First-principles data

Crystal	Method	Remark	−ΔE_ads at the most stable site, relative to the free atom [eV]	Transition-state energy relative to the isolated atom, for passage through the sheet [eV]	Relative energy of the deepest site (zero: adatom on pristine sheet) [eV]	Energy at the top of the pass-through path measured from the adatom state on the pristine monolayer [eV]
W adatom on free-standing graphene with a divacancy having 4 edge C atoms substituted by N	RPBE on r2SCAN+rVV10 geometries	the same calculation in r2SCAN+rVV10 missed its lab check	6.52	-5.85	-6.47	-5.80
one Rh atom on free-standing monolayer 1H-WS2 with one W vacancy	HSE06+rVV10 on r2SCAN+rVV10 geometries	the same calculation in r2SCAN+rVV10 missed its lab check	8.92	-4.78	-6.53	-2.39